Simulation summary

1. hcp cadmium: AM05 lattice constant a 2.946 Å, lattice constant c 5.620 Å [measured: a = 2.979, c = 5.618 Å]